Calculated properties

Rh5Ti2As [Pbam]
functional: r2SCAN
reflectance (λ = 450 nm): 62 %
reflectance (λ = 550 nm): 56 %
reflectance (λ = 633 nm): 57 %
reflectance (λ = 650 nm): 57 %